First-principles data

Task: estimate the r2SCAN+rVV10 result for one He atom in fluorosilicate glass (SiOF) with 7% F (modelled as Si36F8O68) (at one cell's lowest site, centred 3.12 Å from the nearest atom of the undisturbed glass, closest contact He to O 3.14 Å, at rest) (remark: the glass is a bond-switching model).
Answer: He Bader charge -0.01 e, max. atomic displ. (host atoms) 0.03 Å and glass strain energy 0.00 eV